crystal & case & theory & remark & result \\
\hline
cleavage of the Ge-O bond in GeF$_3$-OSi(OH)$_3$ (a model cluster for Ge silicate) by aqueous H$_3$PO$_4$ & 3 additional explicit water molecules, 1 M etchant, associative mechanism & LC-ωPBE-D3(BJ)/SMD//B3LYP-D4 & this method missed its lab check; no saddle was found, so a constrained structure stands in for it & Gibbs free energy of the first transition state (Ge-O bond formation) relative to the separated reactants at 25 °C 11.7 kJ/mol \\
the aqueous oxidation of the Si-Ge bond of Si(OH)F2-GeH3 (a cluster model of SiGe) by H2O2 & 3 further explicit waters, etchant at 1 mol/L, multistep oxidation & ωB97M-V/SMD//B3LYP-D4 & this method missed its lab check; in ωB97M-V/SMD it lies below a neighboring minimum, so is no barrier from that side & G(TS1) − G(separated reactants) for Si–O bond formation with H transfer at 25 °C 44.5 kJ/mol \\
the aqueous cleavage of the Si-N bond of SiF2-NH in the ring SiF2NH(SiH2NH) (a cluster model of silicon nitride) by HF with H3O⁺ & 3 further explicit waters, etchant at 1 mol/L, its parts already together, associative path & PBE0-D3(BJ)/SMD//B3LYP-D4 & this method missed its lab check; in ωB97M-V/SMD it lies below a neighboring minimum, so is no barrier from that side & G(TS1) − G(separated reactants) for Si–F bond formation with H transfer at 25 °C 28.9 kJ/mol \\
Si–H bond scission by HF(aq) in the Si(SiH$_3$)$_3$–H cluster model of Si & 4 additional explicit water molecules, 1 M etchant, associative mechanism & ωB97M-V/SMD//B3LYP-D4 & this method missed its lab check; the vibrations don't confirm a saddle & free energy of activation from the separated reactants to the first transition state at 25 °C (Si–F bond formation with 2 hydrogen transfers) 85.2 kJ/mol \\
Si–H bond scission by HF(aq) in the SiH(SiH$_3$)(OH)–H cluster model of Si & 3 additional explicit water molecules, 1 M etchant, associative mechanism & PBE0-D3(BJ)/SMD//B3LYP-D4 & this method missed its lab check; in ωB97M-V/SMD it lies below a neighboring minimum, so is no barrier from that side & free energy of activation from the separated reactants to the first transition state at 25 °C (Si–F bond formation with 2 hydrogen transfers) 54.8 kJ/mol \\
oxidation of the Si-Si bond in the silicon cluster model Si(SiH$_3$)$_2$F-SiH$_3$ by aqueous H$_2$O$_2$/NH$_3$ & 1 mol dm⁻³ preassociated etchant, 3 further water molecules treated explicitly, oxidation in more than one elementary step & ωB97M-V/C-PCM//B3LYP-D4 & this method missed its lab check; in ωB97M-V/SMD it lies below a neighboring minimum, so is no barrier from that side & G(TS1) − G(separated reactants) for Si–O bond formation with H transfer at 25 °C 27.5 kJ/mol \\
Si-Si bond cleavage in SiHF$_2$-SiH$_3$ (a cluster model of silicon) by NH$_2$O⁻ in aqueous solution & 3 additional explicit water molecules, 1 M etchant, associative mechanism & r²SCAN-D4/SMD//B3LYP-D4 & this method missed its lab check; no saddle was found, so a constrained structure stands in for it & Gibbs free energy of the first transition state (Si-O bond formation) relative to the separated reactants at 25 °C 22.9 kJ/mol \\
Ge–N bond scission by HCl(aq) in the GeF$_3$-NHGe(OH)$_3$ cluster model of an oxidized Ge nitride surface & associative reaction path, 1 M etchant as a preformed complex, 3 added explicit waters & ωB97M-V/C-PCM//B3LYP-D4 & this method missed its lab check; in ωB97M-V/SMD it lies below a neighboring minimum, so is no barrier from that side & Gibbs free energy of the first transition state (Ge-Cl bond formation) relative to the separated reactants at 25 °C 23.4 kJ/mol; Gibbs free energy change at 25 °C from the separated reactants to transition state 4 (H-transfer step) -42.7 kJ/mol \\
Si–Ge bond oxidation reaction between Si(GeH$_3$)$_2$(OH)-GeH$_3$ (cluster representation of SiGe) and the aqueous H$_2$O$_2$/HCl system & 1 mol dm⁻³ preassociated etchant, 3 further water molecules treated explicitly, oxidation in more than one elementary step & ωB97M-V/SMD//B3LYP-D4 & this method missed its lab check; in ωB97M-V/SMD it lies below a neighboring minimum, so is no barrier from that side & G(TS1) − G(separated reactants) for Si–O bond formation with H transfer at 25 °C 48.7 kJ/mol \\
aqueous cleavage of the Si-H bond of SiF3-H by F⁻ with NH4⁺ & associative reaction path, 1 M etchant as a preformed complex, 3 added explicit waters & PBE0-D3(BJ)/SMD//B3LYP-D4 & this method missed its lab check; no saddle was found, so a constrained structure stands in for it; in ωB97M-V/SMD it lies below a neighboring minimum, so is no barrier from that side & Gibbs free energy of the first transition state (Si-F bond formation) relative to the separated reactants at 25 °C 28.6 kJ/mol \\
the aqueous oxidation of the Si-Si bond of Si(OH)3-Si(OH)3 (a cluster model of silicon) by H2O2 & 3 further explicit waters, etchant at 1 mol/L, multistep oxidation & r²SCAN-D4/SMD//B3LYP-D4 & this method missed its lab check; in ωB97M-V/SMD it lies below a neighboring minimum, so is no barrier from that side & G(TS1) − G(separated reactants) for Si–O bond formation with H transfer at 25 °C 54.7 kJ/mol \\
water attack on the Si-O bond of Si(CH$_2$OH)(OH)$_2$-OSiH$_3$ that cleaves it with H$_3$PO$_4$ assistance, in aqueous solution (cluster model of a low-k dielectric or silane monolayer) & 3 additional explicit water molecules, 1 M etchant, associative mechanism & ωB97M-V/C-PCM//B3LYP-D4 & this method missed its lab check; in ωB97M-V/SMD it lies below a neighboring minimum, so is no barrier from that side; a structure keeps a stray imaginary mode & G(TS1) − G(separated reactants) for Si–O bond formation with H transfer at 25 °C 75.6 kJ/mol \\
aqueous-phase attack of the HF$_2$⁻ ion that cleaves the Si–N bond of SiF$_3$-N(SiH$_3$)$_2$ (a cluster representing silicon nitride) & without additional explicit water molecules, etchant 1 mol L⁻¹, associative route & DLPNO-CCSD(T)/CBS//B3LYP-D4 plus ωB97M-V/SMD solvation & this method missed its lab check; no saddle was found, so a constrained structure stands in for it; in ωB97M-V/SMD it lies below a neighboring minimum, so is no barrier from that side; with so few waters the separated reactants lie too high, so the etchant seems too reactive & Gibbs free energy of the first transition state (Si-F bond formation) relative to the separated reactants at 25 °C 27.5 kJ/mol \\
Hf–O bond cleavage in Hf(OH)$_3$-OHf(OH)$_3$ (a cluster model of HfO$_2$) by H$_3$PO$_4$ in aqueous solution & 1 M etchant, no further explicit water, pathway beginning with the metal binding the incoming group & ωB97M-V/SMD//B3LYP-D4 & this method missed its lab check; in ωB97M-V/SMD it lies below a neighboring minimum, so is no barrier from that side; includes the metal's uptake of water; the metal may hold too few waters; forms with a further bridge, which can be much lower, were left out & Gibbs free energy of the first transition state (Hf-O bond formation) relative to the separated reactants at 25 °C -21.5 kJ/mol; free energy of the hydrogen-transfer transition state TS2 with respect to the isolated reactants at 25 °C -33.6 kJ/mol; Gibbs free energy change at 25 °C from the isolated reactants to the third transition state (transfer of hydrogen) -58.5 kJ/mol \\
HF$_2$⁻ attack on an Y(OH)$_2$(H$_2$O)-OY(OH)$_2$(H$_2$O) cluster representing Y$_2$O$_3$ with Y–O bond rupture in aqueous medium & 3 additional explicit water molecules, 1 M etchant, pathway in which the metal first binds the incoming group & PBE0-D3(BJ)/SMD//B3LYP-D4 & this method missed its lab check; includes the metal's uptake of water; the metal may hold too few waters; forms with a further bridge, which can be much lower, were left out & Gibbs free energy of the first transition state (Y-F bond formation) relative to the separated reactants at 25 °C -44.8 kJ/mol; relative free energy of TS2 at 25 °C (Y-F bond formation, separated reactants taken as zero) -67.4 kJ/mol \\
Si–H bond scission by HF(aq) in the SiH(SiH$_3$)$_2$–H cluster model of Si & 4 additional explicit water molecules, 1 M etchant, associative mechanism & DLPNO-CCSD(T)/CBS//B3LYP-D4 plus ωB97M-V/SMD solvation & this method missed its lab check; no saddle was found, so a constrained structure stands in for it & Gibbs free energy of the first transition state (Si-F bond formation) relative to the separated reactants at 25 °C 92.6 kJ/mol \\
the aqueous cleavage of the Si-O bond of Si(CH3)(OH)2-OH (a cluster model of a low-k organosilicate) by acid hydrolysis with H3O⁺ & 3 further explicit waters, etchant at 1 mol/L, associative path & LC-ωPBE-D3(BJ)/SMD//B3LYP-D4 & this method missed its lab check; in ωB97M-V/SMD it lies below a neighboring minimum, so is no barrier from that side; probably too high, as the hydronium must stay beside the bond & G(TS1) − G(separated reactants) for Si–O bond formation with H transfer at 25 °C 74.7 kJ/mol; ΔG‡ of the second TS (Si–O scission with H transfer, 25 °C) measured from the separated reactants 71.8 kJ/mol \\
Si–Si oxidation by HO$_2$⁻(aq) in silicon modeled as the SiF$_3$-SiH$_3$ cluster & stepwise oxidative pathway, 1 M etchant, 3 added explicit waters & PBE0-D3(BJ)/SMD//B3LYP-D4 & this method missed its lab check & free energy of activation from the separated reactants to the first transition state at 25 °C (Si–O bond formation with 2 hydrogen transfers) 37.2 kJ/mol; Gibbs free energy of the first intermediate (adduct) relative to the separated reactants at 25 °C -60.2 kJ/mol; ΔG(isolated reactants → TS2) at 25 °C (Si-O formation and 3 H transfers in TS2) 2.4 kJ/mol; G(INT2, adduct) − G(separated reactants) at 25 °C -26.1 kJ/mol; G$_{rel}$ of the 3rd intermediate (adduct, T = 25 °C, zero at isolated reactants) -51.7 kJ/mol \\
the aqueous oxidation of the Ge-Si bond of Ge(SiH3)(OH)F-SiH3 (a cluster model of SiGe) by HO2⁻ & 3 further explicit waters, etchant at 1 mol/L, multistep oxidation & PBE0-D3(BJ)/SMD//B3LYP-D4 & this method missed its lab check; no saddle was found, so a constrained structure stands in for it & Gibbs free energy of the first transition state (Si-O bond formation) relative to the separated reactants at 25 °C 19.0 kJ/mol; ΔG$_{TS2}$ relative to the free reactants (Ge-Si breaking, T = 25 °C) 5.0 kJ/mol \\
aqueous cleavage of the Si-Si bond of SiH2-SiH2 in the ring SiH2(SiH2)5 (a cluster model of amorphous silicon) by HF & 3 additional explicit water molecules, 1 M etchant, associative mechanism & ωB97M-V/SMD//B3LYP-D4 & this method missed its lab check; in ωB97M-V/SMD it lies below a neighboring minimum, so is no barrier from that side & free energy of activation from the separated reactants to the first transition state at 25 °C (Si–F bond formation with 2 hydrogen transfers) 80.8 kJ/mol \\
aqueous cleavage of the Ga-N bond of [Ga(OH)3-NH2]⁻ (a cluster model of GaN in an alkali) by F⁻ & 3 additional explicit water molecules, 1 M etchant, pathway in which the metal first binds the incoming group & LC-ωPBE-D3(BJ)/SMD//B3LYP-D4 & this method missed its lab check; continuum solvation is poor at so high a charge; includes the metal's uptake of water; the metal may hold too few waters & Gibbs free energy of the first transition state (Ga-F bond formation) relative to the separated reactants at 25 °C 54.1 kJ/mol \\
aqueous cleavage of the Si-Si bond of SiF3-SiH2CH3 (a cluster model of carbon-doped silicon) by F⁻ & 3 additional explicit water molecules, 1 M etchant, associative mechanism & LC-ωPBE-D3(BJ)/SMD//B3LYP-D4 & this method missed its lab check; no saddle was found, so a constrained structure stands in for it & Gibbs free energy of the first transition state (Si-F bond formation) relative to the separated reactants at 25 °C 34.4 kJ/mol \\
wet chemical oxidation of the Si-Si bond of Si(OH)$_3$-Si(SiH$_3$)$_3$ (Si cluster model) with aqueous H$_2$O$_2$ & stepwise oxidative pathway, 1 M etchant, 3 added explicit waters & r²SCAN-D4/SMD//B3LYP-D4 & this method missed its lab check; in ωB97M-V/SMD it lies below a neighboring minimum, so is no barrier from that side & G(TS1) − G(separated reactants) for Si–O bond formation with H transfer at 25 °C 59.4 kJ/mol \\
oxidative reaction of the ClO⁻ ion with the Ge–Ge linkage of GeH$_2$(OH)–GeH$_3$ (a molecular model of germanium) in aqueous medium & stepwise oxidative pathway, 1 M etchant, 3 added explicit waters & ωB97M-V/SMD//B3LYP-D4 & this method missed its lab check; no saddle was found, so a constrained structure stands in for it; in ωB97M-V/SMD it lies below a neighboring minimum, so is no barrier from that side & Gibbs free energy of the first transition state (Ge-O bond formation) relative to the separated reactants at 25 °C 29.7 kJ/mol \\
acetic acid attack in water that cleaves the Hf–O bond of a Hf(OH)$_3$-OHf(OH)$_3$ cluster used to model HfO$_2$ & 3 additional explicit water molecules, 1 M etchant, pathway in which the metal first binds the incoming group & ωB97M-V/SMD//B3LYP-D4 & this method missed its lab check; includes the metal's uptake of water; the metal may hold too few waters; forms with a further bridge, which can be much lower, were left out & Gibbs free energy of the first transition state (Hf-O bond formation) relative to the separated reactants at 25 °C -84.2 kJ/mol \\
Si–C bond cleavage in the SiC or SiCO cluster model SiF$_3$-C(SiH$_3$)$_3$ by F⁻ in aqueous solution & 3 additional explicit water molecules, 1 M etchant, associative mechanism & ωB97M-V/C-PCM//B3LYP-D4 & this method missed its lab check; no saddle was found, so a constrained structure stands in for it; in ωB97M-V/SMD it lies below a neighboring minimum, so is no barrier from that side & Gibbs free energy of the first transition state (Si-F bond formation) relative to the separated reactants at 25 °C 45.1 kJ/mol \\
scission of the boron–oxygen bond of BF$_2$-OSi(OH)$_3$, a cluster model of borosilicate glass, by HF plus HCl in water & associative reaction path, 1 M etchant as a preformed complex, 3 added explicit waters & ωB97M-V/C-PCM//B3LYP-D4 & this method missed its lab check; no saddle was found, so a constrained structure stands in for it & G(TS1) − G(separated reactants) for B–F bond formation with H transfer at 25 °C 20.1 kJ/mol; G(TS3, B-O breaking) − ΣG(isolated reactants) at 25 °C 35.1 kJ/mol \\
the aqueous cleavage of the Ge-Ge bond of GeH(GeH3)2-GeH3 (a cluster model of germanium) by NH2O⁻ & 3 further explicit waters, etchant at 1 mol/L, direct path with no adduct & r²SCAN-D4/SMD//B3LYP-D4 & this method missed its lab check; no saddle was found, so a constrained structure stands in for it; in ωB97M-V/SMD it lies below a neighboring minimum, so is no barrier from that side & ΔG‡ of the first step (concerted Ge–O formation and Ge–Ge cleavage) measured from the separated reactants at 25 °C 88.3 kJ/mol \\
the aqueous cleavage of the Si-O bond of SiF3-OSiH3 (a cluster model of SiO2) by HF2⁻ & 1 further explicit water, etchant at 1 mol/L, associative path & PBE0-D3(BJ)/SMD//B3LYP-D4 & this method missed its lab check; no saddle was found, so a constrained structure stands in for it; with so few waters the separated reactants lie too high, so the etchant seems too reactive & G(TS1) − G(separated reactants) for Si–F bond formation with H transfer at 25 °C 31.2 kJ/mol \\
the aqueous cleavage of the Zn-O bond of Zn(OH)(H2O)2-OIn(OH)2(H2O) (a cluster model of an oxide of In, Ga, Zn or Sn, such as IGZO or ITO) by HF with H3O⁺ & 3 further explicit waters, etchant at 1 mol/L, its parts already together, a path on which the metal first binds the new group & LC-ωPBE-D3(BJ)/SMD//B3LYP-D4 & this method missed its lab check; includes the metal's uptake of water; the metal may hold too few waters; forms with a further bridge, which can be much lower, were left out & Gibbs free energy of the first transition state (Zn-F bond formation) relative to the separated reactants at 25 °C -83.5 kJ/mol; ΔG$_{TS2}$ relative to the free reactants (Zn-O breaking, T = 25 °C) -65.1 kJ/mol; Gibbs energy ΔG of the post-reactive complex relative to the reactants at infinite separation (25 °C) -84.3 kJ/mol \\
aqueous Si-Br hydrolysis on post-halogen-etch Si (Si(SiH$_3$)$_3$-Br cluster) with H$_3$O⁺ as the acid & 4 additional explicit water molecules, 1 M etchant, associative mechanism & ωB97M-V/SMD//B3LYP-D4 & this method missed its lab check; no saddle was found, so a constrained structure stands in for it; probably too high, as the hydronium must stay beside the bond & Gibbs free energy of the first transition state (Si-O bond formation) relative to the separated reactants at 25 °C 47.9 kJ/mol \\
the aqueous oxidation of the Si-Si bond of SiH(OSiH3)2-SiH3 (a cluster model of silicon's native oxide) by H2O2 with NH3 & 3 further explicit waters, etchant at 1 mol/L, its parts already together, multistep oxidation & LC-ωPBE-D3(BJ)/SMD//B3LYP-D4 & this method missed its lab check; no saddle was found, so a constrained structure stands in for it & Gibbs free energy of the first transition state (Si-O bond formation) relative to the separated reactants at 25 °C 58.1 kJ/mol \\